SevenNet-l3i5 (machine-learned potential) run on Cd5NiO6 in #157 finished: bulk modulus B_0 = 102 GPa
G0W0+BSE run on In2HfSiO7 in #8, uniaxially strained by +1.6% along [001] finished: index of refraction at 589 nm (excitons included) = 1.921
PET-MAD-S 1.6 (machine-learned potential) run on WRu2Pt in #38 finished: arithmetic mean of the Voigt and Reuss shear moduli = 160.4 GPa, E_Hill = 404.4 GPa, Voigt-Reuss-Hill Poisson ratio ν_VRH = 0.260, v_L (polycrystal) = 5.452 km s⁻¹, transverse acoustic velocity v_T in polycrystalline form = 3.104 km s⁻¹, Debye temperature Θ_D from the average sound velocity = 421.4 K
PBEsol run on TaFe6Ga in #123 finished: magnetic moment per atom = 1.42 μB/atom